r²SCAN+rVV10 run on Nb2S9 (P-1, triclinic), at 300 K finished: median group speed of heat-carrying modes in the direction of best heat conduction = 2.2 km/s, median heat-carrier lifetime in the most thermally conductive direction = 12 ps